When ZrTi5N6 (No. 164) is calculated with HSE06, the calculated band gap is 0.0 eV.

When W3Rh5 (No. 38) is calculated with N12, the formation energy is -0.2 eV per atom.